Formula & System & Method & ²⁸Si→³⁰Si isotope shift of the harmonic frequency for the defect's Si atom [cm-1] & Isotopic shift in harmonic frequency on replacing ¹⁴N with ¹⁵N at a site 1.76 Å from the defect's Si [cm-1] \\
\hline
wurtzite gallium nitride & Si$_\text{Ga}$-N$_\text{i}$, charge +1, Cs symmetry, local vibrational mode: the 3rd highest of 11, mainly a stretch of N-Si & r2SCAN & -6.4 & -16.9 \\